At the r2SCAN level, Cs3IO5 [Cmcm] shows an electron effective mass along [100] of 0.61 m₀, a conduction-band effective mass along c of 0.65 m₀ and an electron effective mass along b of 0.73 m₀. According to r²SCAN+rVV10, TlYS2 [R-3m] has an electron mass m* in the basal (ab) plane of 1.2 m₀ and a conduction-band effective mass along c of 0.68 m₀.